DFT results

According to r²SCAN+D3(BJ), ReMoS$_3$Te (space group #6) has an average interlayer spacing of 6.534 Å.
At the r²SCAN+D3(BJ) level, In-site Cd (Cd$_{\mathrm{In}}$) (site 1 of 2) in In$_3$PdPt$_{12}$ (space group #123) (site fraction 1/6) (remark: doubtful: it includes the strain energy of another functional's geometry) shows a ΔE$_{sub}$ of 0.77 eV.
At the PBEsol level, the (11$\bar{2}$0) surface of CrNaSe$_2$ (space group #160) (thickness t = 9.3 Å) shows a maximum local spin moment of 2.979 Bohr magnetons.
According to HISS, the (10$\bar{1}$0) surface of PdCoRh$_2$Sc$_4$ (space group #166) (thickness t = 6.5 Å) (remark: doubtful: it includes the strain energy of another functional's geometry) has a γ$_{surf}$ of 1.82 J/m^2.
At the LDA level, the (110) surface of NiPt$_3$ (space group #47) (thickness t = 4.4 Å) shows a mean density of states in a window of roughly ±0.2 eV centred on E$_F$ of 2.048 states/eV per atom and a maximum local spin moment of 0.796 Bohr magnetons.
According to MGGAC, the (010) surface of lanthanum diarsenide (space group #14) (thickness t = 13.7 Å) (remark: doubtful) has a vacuum work function of 3.36 eV.
At the LDA level, a neutral Zr vacancy (V$_{\mathrm{Zr}}$) in MoZrO$_4$ (space group #65) (24-atom simulation cell) shows a mean density of states in a window of roughly ±0.4 eV centred on E$_F$ of 0.351 states/eV per atom, a near-E$_F$ spin polarization of 12.42 %, a total magnetic moment per cell of 3.156 Bohr magnetons and a maximum local spin moment of 0.769 Bohr magnetons.
At the HSE03 level, Zn$_3$Cu$_2$Sc$_2$ (space group #12) shows a mean density of states in a window of roughly ±0.4 eV centred on E$_F$ of 0.483 states/eV per atom.
At the r²SCAN+SOC level, AlGaPtSc (space group #36) shows a mean density of states in a window of roughly ±0.4 eV centred on E$_F$ of 0.367 states/eV per atom.
At the r²SCAN+rVV10 level, Cu-site Ag (Ag$_{\mathrm{Cu}}$) in Cu$_2$YO$_4$ (space group #15) (site fraction 1/8) shows a ΔE$_{sub}$ of 1.40 eV.
At the LDA level, neutral antisite Te on the Sc sublattice (Te$_{\mathrm{Sc}}$) (13-fold site) in CoSc$_6$Te$_2$ (space group #189) (27-atom cell, chemical potentials of the pure elements) (remark: doubtful: it includes the strain energy of another functional's geometry) shows a formation energy E$_f$ of -0.57 eV.
At the HSE06 level, Ni-site S (S$_{\mathrm{Ni}}$) (site 1 of 2) in Ni$_4$SrO$_8$ (space group #166) (site fraction 1/8) shows a total magnetic moment per cell of 5.936 Bohr magnetons and a maximum local spin moment of 1.730 Bohr magnetons.
According to r2SCAN, C-site S (S$_{\mathrm{C}}$) in Ta$_2$CN (space group #187) (site fraction 1/8) has a mean density of states in a window of roughly ±0.4 eV centred on E$_F$ of 0.430 states/eV per atom.
According to PBEsol+DMFT, a neutral Ni vacancy (V$_{\mathrm{Ni}}$) in NiPt$_3$Co$_2$ (space group #147) (36-atom simulation cell) has a highest long-lived on-site d-electron moment in the paramagnetic (PM) phase of 1.585 Bohr magnetons and a largest instantaneous d-shell magnetic moment of 1.901 Bohr magnetons.
According to HSE06, the (001) surface of PbVO3Cl (space group Pnma) (10.7 Å film) has a γ$_{surf}$ of 0.20 J/m^2.
At the r2SCAN level, the (10$\bar{1}$0) surface of AcOH (space group #166) (thickness t = 6.0 Å) (remark: doubtful: it includes the strain energy of another functional's geometry) shows a γ$_{surf}$ of 1.14 J/m^2.